Simulation summary

orthorhombic Cd8S7Se in Pmm2, Vac_Cd⁰ (site 1 of 6), 32-atom cell, μ_i = μ_i(pure element) by r2SCAN meta-GGA -> ΔE_f 4.41 eV
InPO4 in I41/amd, neutral P vacancy, 36-atom cell, from the pure elements by HSE06 hybrid DFT (remark: doubtful: it includes the strain energy of another functional's geometry) -> ΔE_f 12.88 eV
AgSeO3, neutral Se vacancy in a sheet, 20-atom cell, from the pure elements by HSE06 hybrid DFT (remark: doubtful: it includes the strain energy of another functional's geometry) -> ΔE_f 4.54 eV
triclinic CuTiO3 in P-1, Vac_Ti⁰, 30-atom cell, μ_i = μ_i(pure element) by r2SCAN+rVV10 (remark: doubtful: it includes the strain energy of another functional's geometry) -> ΔE_f 12.60 eV
Cd3Hg2S4Te in Imm2, neutral Li interstitial, 30-atom cell, from the pure elements by GGA-PBEsol -> ΔE_f -0.69 eV
Ti2Pd2InSb in Fdd2, neutral Ti-on-Pd antisite, 24-atom cell, from the pure elements by r2SCAN+D3(BJ)-ATM (remark: doubtful: it includes the strain energy of another functional's geometry) -> ΔE_f 2.87 eV
rhombohedral Sr3MgAl8 in R3m, Sr_Mg⁰, 48-atom cell, μ_i = μ_i(pure element) by GGA-PBEsol -> ΔE_f -1.05 eV
rhombohedral InGaAl5P7 in R3m, P_Al⁰ (site 3 of 5), 42-atom cell, μ_i = μ_i(pure element) by BEEF-vdW (remark: doubtful: it includes the strain energy of another functional's geometry) -> ΔE_f 3.16 eV
alpha-K3NiO2, Vac_Ni⁰, 24-atom cell, μ_i = μ_i(pure element) by r2SCAN meta-GGA -> ΔE_f 1.48 eV
monoclinic TiNiSi4 in C2/m, Ni_Si⁰ (next to 3 Si and 4 Ti), 36-atom cell, μ_i = μ_i(pure element) by BEEF-vdW (remark: doubtful: it includes the strain energy of another functional's geometry) -> ΔE_f 0.48 eV
tetragonal Pt9AuCu2 in P4/mmm, Vac_Pt⁰ (site 4 of 4), 48-atom cell, μ_i = μ_i(pure element) by HSE06 hybrid DFT (remark: doubtful: it includes the strain energy of another functional's geometry) -> ΔE_f 1.33 eV
trigonal BaMgZn2Ga2 in P-3m1, Vac_Ba⁰, 24-atom cell, μ_i = μ_i(pure element) by GGA-PBEsol (remark: doubtful) -> ΔE_f 2.91 eV
TiTaCo2 in P4/mmm, neutral Ta vacancy, 32-atom cell, from the pure elements by r2SCAN+rVV10 -> ΔE_f 3.16 eV
ZrSi2C3 in Pmm2, neutral C vacancy (site 4 of 4), 48-atom cell, from the pure elements by AM05 (remark: doubtful: it includes the strain energy of another functional's geometry) -> ΔE_f 3.06 eV
NdFe4Al8 in I4/mmm, neutral Fe-on-Al antisite (14-fold site), 26-atom cell, from the pure elements by HSE06 hybrid DFT (remark: doubtful: it includes the strain energy of another functional's geometry) -> ΔE_f 0.21 eV
Be2Zn5S4Se3 in R3m, neutral Zn vacancy (site 4 of 5), 56-atom cell, from the pure elements by r2SCAN+D3(BJ) (remark: doubtful: it includes the strain energy of another functional's geometry) -> ΔE_f 3.46 eV